Computed values

Task: estimate the diffusion Monte Carlo on cohesion (with LDA's fixed nodes, against r2SCAN+rVV10) result for cesium antimony bromide (Cs3Sb2Br9) (#164).
Answer: cohesive energy correction ΔE_coh from diffusion quantum Monte Carlo -0.07 eV per atom

Task: estimate the r²SCAN result for a Hf3Se4(11-20) slab (#176).
Answer: workfunction 3.9 eV

Task: estimate the r²SCAN result for ScCoAl (Cmcm).
Answer: magnetization M 0.0 μB/atom

Q: What does the Wannier-Mott model (on r2SCAN's masses and permittivity) give for BaIn4Se7 (#31) (remark: by the Wannier-Mott model)?
A: The calculated electron–hole binding energy counted in the optical gap E_opt is 0.06 eV.

Q: What does the RPA on formation and cohesion (on r2SCAN's orbitals) give for C2STi3 (#194) (remark: from hcp Ti)?
A: The ΔE_f^RPA is -1.22 eV per atom.

Q: What does r²SCAN give for Fe13Mn3 (#38)?
A: The volume per atom is 12 Å³ per atom.

Task: estimate the AFQMC on the volume (with the RPA's size correction) result for AlNaTe2 (#140).
Answer: bulk modulus K calculated with AFQMC 22.6 GPa, volume from auxiliary-field quantum Monte Carlo 28.70 Å³ per atom and AFQMC volume correction -2.5 %

Q: What does G0W0@HSE06 give for O4TaV (#109)?
A: The G0W0/HSE06 lowest spin-allowed direct bandgap is 3.16 eV, the CBM spin splitting ΔE_CBM (G₀W₀/HSE06) is 0.30 eV, the HSE06+G0W0 band gap is 3.12 eV and the valence band edge spin splitting (HSE06+G0W0) is 1.76 eV.

Task: estimate the r²SCAN result for MoSi2Th (#62).
Answer: crystallographic density D_x 8.35 g cm⁻³, energy above the convex hull of competing phases -29 meV atom⁻¹, cohesion energy 5.82 eV per atom and DOS at the Fermi level 0.40 per eV per atom

Q: What does r²SCAN give for LaSi6Th2 (#141)?
A: The crystallographic density D_x is 6.81 g cm⁻³, the energy above the convex hull of competing phases is 19 meV atom⁻¹, the cohesion energy is 5.50 eV per atom and the DOS at the Fermi level is 0.52 per eV per atom.

Q: What does r2SCAN+rVV10 give for an AgCuGeTe4Zn(103) slab (#82)?
A: The surface energy is 0.5 J/m^2.

Task: estimate the r²SCAN result for pentavanadium octasulfide (V5S8) (#12).
Answer: G-modulus 51 GPa and Young's modulus 124 GPa